{"formula": "Ni", "sg": "I4/mmm, tetragonal", "xc": "DFT (PBE)", "max. atomic spin moment ms [μB]": 0.150, "largest normal-mode wavenumber at the simulation cell's Brillouin-zone center [1/cm]": 288.1, "experiment": "Ni (fcc, Fm-3m): ordered moment 0.6 μB (for Ni, 0 K, neutron diffraction)"}
{"formula": "KNaMnSb", "sg": "P21/m", "xc": "DFT (PBE)", "lattice constant a [Å]": 6.525, "unit cell dimension b [Å]": 5.550, "c-axis lattice parameter [Å]": 7.211, "β (conventional cell) [degrees]": 97.10}
{"formula": "wurtzite GaN", "case": "12 GPa", "xc": "HSE06@PBE", "calculated smallest direct gap [eV]": 3.672, "experiment": "GaN (P63mc) at ambient pressure: band gap 3.5 eV (bulk)"}
{"formula": "K2SeBr6", "sg": "Fm-3m, cubic", "case": "+0.5% equibiaxial strain in (001)", "xc": "DFT (PBEsol)", "crystallographic density Dx [g/cc]": 3.796, "average distance from each atom to its closest neighbor [Å]": 2.808, "shortest Se–neighbor distance in the first coordination shell [Å]": 2.564, "longest Se–neighbour distance in the first coordination sphere [Å]": 2.567, "lattice strain perpendicular to the (001) planes [%]": -0.538}
{"formula": "ZrSnTe", "sg": "P4/nmm, tetragonal", "xc": "DFT (PBE)", "min. optical phonon freq. at Γ (imag. as negative) [1/cm]": 75.99}
{"formula": "SrMnSbF", "sg": "P4/nmm, tetragonal", "case": "+1.5% equibiaxial strain in (001)", "xc": "HSEsol", "calculated smallest direct gap [eV]": 1.654, "max. atomic spin moment ms [μB]": 4.288}
{"formula": "KBiO3", "sg": "Pm-3m", "case": "on the lattice of KNbO3", "xc": "DFT (PBEsol)", "remark": "doubtful", "electronic density of states near the Fermi level (within about 0.2 eV) [states/eV per atom]": 0.180}
{"formula": "PbLaFeTiO6", "sg": "F-43m, cubic", "xc": "DFT (r2SCAN)", "atomic volume [Å³ per atom]": 12.2}
{"formula": "CdZnS2", "sg": "P3m1", "xc": "PBEsol+U", "calculated smallest direct gap [eV]": 1.372}
{"formula": "ordered W0.5Mo0.5SeTe", "sg": "P3m1, trigonal", "case": "-2% equibiaxial strain in (0001)", "xc": "MS2", "average electron effective mass [m0]": 0.48}
{"formula": "HfTiSi2C4", "sg": "P3m1", "case": "-1.5% biaxial strain in the (0001) plane", "xc": "DFT (PBE)", "strain-induced change in total energy [meV atom⁻¹]": 7.051, "avg. in-plane stress (+ = tension) [GPa]": -5.791}
{"formula": "Mn3ZnN", "sg": "Pm-3m, cubic", "case": "-1% equibiaxial strain in (001)", "xc": "DFT (PBE)", "electronic density of states near the Fermi level (within about 0.2 eV) [states/eV per atom]": 0.762, "electron spin polarization in an energy window around EF [%]": -16.72, "max. atomic spin moment ms [μB]": 1.348, "experiment": "unstrained Mn3ZnN (cubic, Pm-3m): ordered moment 1 μB (for Mn, 4.2 K, Mn II site)"}
{"formula": "ordered Cs0.5Rb1.5HBr", "sg": "I4/mmm, tetragonal", "xc": "DFT (PBE)", "E_form [eV atom⁻¹]": -0.95}
{"formula": "ordered W0.75Mo0.25SeTe", "sg": "Pm, monoclinic", "case": "under uniaxial strain of -1.2% in the [100] direction", "xc": "rev-vdW-DF2", "longest Se–neighbour distance in the first coordination sphere [Å]": 2.563, "average transverse strain [%]": 0.234}
{"formula": "V3Fe2Cd6Al2", "sg": "I-43m, cubic", "xc": "DFT (PBE)", "net magnetic moment μ [μB per atom]": 0.45}
{"formula": "BiInSeTe2", "case": "isolated sheet", "xc": "DFT (PBE)", "average electron effective mass [m0]": 0.27}